Computed values

Formula & Symmetry & System & Functional & Remark & Result \\
\hline
HfS$_2$Cl$_2$ & C2/m & 2D form, 2-layer & HSE06+D3 & - & cleaving energy 0.19 J/m^2 \\
Ru$_2$NiCuAl$_2$ & P4mm & neutral Ni vacancy (VNi), supercell of 24 atoms & HSEsol & - & DOS near E$_F$ (about ±0.4 eV) 0.632 states/eV per atom \\
Nb$_2$MnSi$_2$ & P4/mbm & Al substitutional on Si (AlSi), 1 of 12 replaced & r2SCAN & not the ground state & substitution energy 0.73 eV \\
BaO$_8$Cl$_2$ & Fddd & neutral interstitial H atom (H$_{i}$), supercell of 44 atoms & SCAN+rVV10 & - & calculated largest E$_g$ near the Fermi energy 4.012 eV; calculated ε(lowest unoccupied) − ε(highest occupied) 1.719 eV \\
Cs2VCl4Br2 & I4/mmm & Ba substituting for Cs, 1 in 8 & r2SCAN & - & spin polarization ratio near the Fermi energy 99.94 %; total spin magnetic moment of the cell 5 μB; largest local spin magnetic moment μ$_{spin}$ 1.242 μB \\
LiCu$_2$TaSe$_4$ & P-42m & - & r2SCAN & - & formation energy -0.80 eV atom⁻¹ \\
NaFeO$_6$I(11-20) surface & P312 & thickness t = 10.0 Å & r2SCAN & - & average nearest-neighbour interatomic distance 1.875 Å; film thickness t from the outermost nuclear positions 9.922 Å; shortest interatomic contact 1.609 Å \\
LaZnAl & C2/m & neutral Zn on the Al site (ZnAl), supercell of 24 atoms & r2SCAN & - & DOS near E$_F$ (about ±0.4 eV) 0.475 states/eV per atom \\
Cs$_5$Nb$_2$S$_4$Br$_9$ & Immm & neutral Nb on the Br site (NbBr) (site 1 of 3), supercell of 40 atoms & r2SCAN & - & total spin magnetic moment of the cell 6 μB \\
Y$_2$CuTe & - & (010)-oriented film, roughly 11 angstroms thick, using the ordered phase's crystallographic axes, outermost tellurium atoms replaced by selenium & GAM & - & DOS near E$_F$ (about ±0.2 eV) 0.996 states/eV per atom \\
NaPSe3 & P-1 & neutral Se vacancy (site 1 of 3), 30-atom cell, from the pure elements & SG4 & - & ΔE$_f$ 0.96 eV \\
beta-MoNi$_4$(101) surface & - & thickness t = 11.9 Å & AM05 & - & work function 4.28 eV \\